First-principles data

[B3LYP] magnesium mercury zinc telluride (MgHg3ZnTe5) in Imm2, No. 44, neutral Hg vacancy (V_Hg) (site 1 of 3), 30-atom host supercell: net spin moment of the cell = 0.001 μB, largest spin moment on one atom = 0.000 μB